DFT results

According to r²SCAN, InB3Sb4 in Cm has an E_form of 0.40 eV atom⁻¹. According to r²SCAN+rVV10, VReS3Se in P3m1 has an E_form of -0.71 eV atom⁻¹. According to r²SCAN+rVV10, CuFe4Cr in F-43m has an E_form of 0.45 eV atom⁻¹. At the TM level, magnesium gallium selenide (MgGa2Se4) in P-42m shows an E_form of -0.77 eV atom⁻¹.